| compound | symmetry | case | theory | remark | result |
|---|---|---|---|---|---|
| In1 S2 Y1 | R-3m, #166 | - | GGA-PBEsol | - | calculated energy gap 0.88 eV |
| Pt4NiPd3Si4 | I-42m | - | r²SCAN | - | formation energy from the elements -0.61 eV atom⁻¹ |
| B2 Pt1 Rh1 | I-4m2, #119 | 4.5 GPa | vdW-DF-cx | - | average volume per atom 13.1 Å³ per atom |
| Cd1 K1 Na1 O2 | C2/m, #12 | - | B3LYP | - | average volume per atom 17.7 Å³ per atom |
| Heusler TiFe2Ga | - | - | GGA-PBEsol | - | formation energy from the elements -0.43 eV atom⁻¹ |
| Cl1 F2 Rb1 | C2/m, #12 | - | PET-MAD-S 1.6+D3(BJ) (machine-learned potential) | - | bulk modulus 17 GPa |
| Ge3C | R3m | -0.75% uniaxial strain along [11-20] | r²SCAN | - | average volume per atom 17.1 Å³ per atom |
| Cu2 Hf1 S4 Zn1 | I-42m, #121 | - | LDA | doubtful | electron effective mass m* 0.65 m_0 |